DFT results

Crystal, Case, Method, Remark, Result
"Si(001)-(2×1):H surface, apart from the reacting sites", "reaction GeH3CH3(g) → GeH2CH3* + H* (dissociative adsorption) at the two atoms of one dimer (bare Si and bare Si), surface supercell of 2.36 nm²", r²SCAN+rVV10, not checked against measurements, "adsorption energy before reaction (negative if bound) -0.51 eV; energy of reaction, from isolated reactants to product -2.57 eV"
"hydroxylated monoclinic HfO2(-111), with 2.3 terminal OH and 2.3 bridging OH per nm²", "reaction O-H* + SiH3(NSi2H6) → O-SiH3* + disilazane (first ligand exchange), 1.31 nm² cell", RPBE//r²SCAN+rVV10, not checked against measurements; a more strongly bound state lies off this path, adsorption energy before reaction (negative if bound) 0.29 eV
clean β-Si3N4(0001) surface, "etch step *NH + HCl(g) → Cl (on 1 Si) + *NH-H (HCl splitting its H-Cl bond; once the site has reacted with 1 HCl), in-plane cell area of 1.50 nm²", rev-vdW-DF2//r²SCAN+rVV10, "not checked against measurements; the surface is metastable, as it has a lower form", reactant adsorption energy (negative if bound) -0.69 eV; ΔE_rxn from isolated reactants to product -1.93 eV
"Si0.5Ge0.5(100)-(2×1), with one F on each dimer atom", "etch step (*Si)2GeF2 + HF(g) → (*Si)GeF3 + *SiH (HF breaking the Ge-Si back bond; once the site has reacted with 1 F2), at a site where one Ge atom starts bonded to F at 1.72, F at 1.77, Si at 2.39, Si at 2.40 Å, 1.22 nm² cell", r²SCAN+rVV10, not checked against measurements; one random arrangement of the alloy, adsorption energy before reaction (negative if bound) -0.55 eV; reaction energy referenced to the separated reactants -0.32 eV
SiO2(101) surface in the α-cristobalite phase with a silanol number of 4.9 OH/nm² (single silanols), "etch step (*O)3Si(NH2) + HCl(g) → (*O)2SiCl(NH2) + *OH (HCl breaking the Si-O back bond), in-plane cell area of 1.63 nm²", HSE06-D3(BJ)//r²SCAN+rVV10 with a ωB97M-V cluster correction, not checked against measurements, reactant adsorption energy (negative if bound) -0.39 eV; ΔE_rxn from isolated reactants to product 1.05 eV
"OH-covered bixbyite In2O3(111), bridging OH site density 3.4 per nm²", "reaction O-H* + Hf(NMe2)4 → O-Hf(NMe2)3* + HNMe2 (first ligand exchange), surface supercell of 1.78 nm²", RPBE//r²SCAN+rVV10, not checked against measurements, "adsorption energy before reaction (negative if bound) 0.46 eV; E(separated products) − E(separated reactants) 0.35 eV; E(separated products, best site found) − E(separated reactants) -0.43 eV; reaction energy from separated reactants to adsorbed products, before desorption 0.49 eV; desorption energy of the gaseous product -0.14 eV"